Simulation summary

Calculations on copper replacing zinc in magnesium zinc oxide MgZnO2 in #129 (substituted fraction x = 1/8) with LDA (remark: doubtful: the run may have ended in a false, metastable or unconverged electronic or spin state) yield a theoretical widest band gap in the vicinity of the Fermi level of 0.898 eV and a theoretical occupied-unoccupied gap of 0.000 eV. In experiments on Mg0.5Zn0.5O (alloy), the band gap is 4.5 eV (film). With r2SCAN+rVV10, we obtain for L12 FePt3 (remark: not the ground state) a DOS within ~0.4 eV of EF of 0.792 states/eV per atom, a spin polarization near the Fermi level of -33.45 % and a largest single-site spin moment (m_max) of 3.578 Bohr magnetons. As measured, FePt3 (Pm-3m) has an ordered moment of 3.3 μB (Cu3Au type, for Fe, 0 K, saturation moment).